First-principles data

With PW91, we obtain for VTaO4 (space group Cmmm, orthorhombic) (pressure: 10 GPa) a net magnetization of 0.33 μ_B/atom.
With PBEsol, we obtain for HfZrVN3 (space group Imm2, orthorhombic) ((001) biaxial strain, ε = -1%) a net magnetization of 0.17 μ_B/atom.
Calculations on Co3Cu3Cd2N2 (space group P-4m2, tetragonal) (biaxially strained by +2.4% in the (001) plane, cell otherwise fixed) with r²SCAN yield a net magnetization of 0.32 μ_B/atom.
Calculations on NbMn2Al (space group Fm-3m, cubic) ((001) biaxial strain, ε = +1%) with PBE yield a net magnetization of 0.50 μ_B/atom.
With LDA, we obtain for TaV2MoO6 (space group R3) a net magnetization of 0.26 μ_B/atom.
With PBEsol, we obtain for EuAu2Sn (space group Fm-3m, cubic) ((110) biaxial strain, ε = +1.2%) a net magnetization of 1.70 μ_B/atom.
With AM05, we obtain for Fe3Ni3AlSb (space group Amm2, orthorhombic) ((001) biaxial strain, ε = +0.75%) a net magnetization of 0.81 μ_B/atom.
Calculations on TiRuO4 (space group P21/c) (at 2.5 GPa) with rSCAN yield a net magnetization of 0.00 μ_B/atom.
Calculations on CdGeCrO4 (space group Pnma, orthorhombic) with PBE+U yield a net magnetization of 0.00 μ_B/atom.
Calculations on FeCoF4 (space group Cmmm, orthorhombic) with HSEsol yield a net magnetization of 0.17 μ_B/atom.
Calculations on beta-Mn2V2O7 (space group C2/m) (+1% biaxial strain in the (100) plane) with B3LYP yield a net magnetization of 0.91 μ_B/atom.
Calculations on cubic Sr2NiMoO6 (pressure: 4.5 GPa) with vdW-DF-cx yield a net magnetization of 0.20 μ_B/atom.
Calculations on VCrCSi (space group R3m, rhombohedral) with PBEsol yield a net magnetization of 0.09 μ_B/atom.
With WC, we obtain for Hg2Mn3O8 (space group C2/m) a net magnetization of 0.69 μ_B/atom.
Calculations on Co2RhNiP2 (space group P-62m) with r²SCAN yield a net magnetization of 0.26 μ_B/atom.
With LDA, we obtain for CrVTe4 (space group P2/m, monoclinic) a net magnetization of 0.57 μ_B/atom.
With PBE+U, we obtain for SrCrGe3O9 (space group Cc, monoclinic) a net magnetization of 0.14 μ_B/atom.
With HSE03, we obtain for PdCrO2 (space group C2/m, monoclinic) a net magnetization of 0.00 μ_B/atom.
Calculations on Mn3Fe3GaGe (space group P4mm, tetragonal) with LDA yield a net magnetization of 1.58 μ_B/atom.
With HSE06, we obtain for CsMnBi (space group P4/nmm, tetragonal) a net magnetization of 0.00 μ_B/atom.
Calculations on Fe2Pt3PdNi2 (space group Pmm2) (-2.4% uniaxial strain along [001], other dimensions held) with LDA yield a net magnetization of 1.11 μ_B/atom.
With LDA, we obtain for SnReS3Se (space group P3m1, trigonal) a net magnetization of 0.09 μ_B/atom.
Calculations on Fe4CoNi3 (space group I4/mmm) with WC yield a net magnetization of 1.70 μ_B/atom.
Calculations on Sr2RuTiO6 (space group P4/mmm, tetragonal) ((001) biaxial strain, ε = +0.8%) with LDA (remark: doubtful) yield a net magnetization of 0.01 μ_B/atom.
Calculations on MnCoPd3Ni3 (space group P4mm, tetragonal) (under uniaxial strain of -1% in the [001] direction) with PBE yield a net magnetization of 1.05 μ_B/atom.
With PBEsol, we obtain for Mn2CoNi (space group Pmmm, orthorhombic) (pressure: 8 GPa) a net magnetization of 0.00 μ_B/atom.
Calculations on BiFe2AlO6 (space group R3, rhombohedral) ((0001) biaxial strain, ε = -1.6%) with SCAN yield a net magnetization of 0.00 μ_B/atom.
With HSE06, we obtain for LiNbO3-type TiFeO3 (lattice parameters set to ScFeO3 values) a net magnetization of 0.80 μ_B/atom.
With PBE+U, we obtain for Mn3Sb4O6F6 (space group I-43m, cubic) a net magnetization of 0.26 μ_B/atom.
Calculations on Be3MnAu3Hg (space group R3, rhombohedral) with PBE yield a net magnetization of 0.00 μ_B/atom.
Calculations on ScTiAl2O6 (space group P-3m1, trigonal) (lattice parameters set to ScYAl2O6 values) with rSCAN yield a net magnetization of 0.10 μ_B/atom.
Calculations on Ti4Al3Ru (space group Im-3m, cubic) with PBEsol yield a net magnetization of 0.17 μ_B/atom.